First-principles data

heavily gallium-doped 3C-SiC (F-43m) with 0.926% carbon-site substitution (4.5×10²⁰ cm⁻³), neutral dopants arranged periodically, fixed undoped r2SCAN cell, without spin-orbit interaction by TASK on r²SCAN geometries (remark: not checked against measurements) → computed mean energy of the majority-spin impurity band in the gap (above the valence band edge) 0.87 eV, computed bottom of the majority-spin impurity band in the gap (above the valence band edge) 0.80 eV, computed top of the majority-spin impurity band in the gap (above the valence band edge) 0.94 eV, filling of the majority-spin impurity band in the gap 100 %, share on Ga of the majority-spin impurity band in the gap 29 %, share on Ga's neighbors of the majority-spin impurity band in the gap 23 %